SevenNet-l3i5+D3(BJ) (machine-learned potential) gives LiO2F (P42/ncm) a lowest optical phonon at the zone centre (negative if imaginary) of -158.0 cm⁻¹.